Calculations on trigonal CaSbAsO₆ in P3̄1m with DFT-PBEsol yield an electron effective mass of 0.49 mₑ.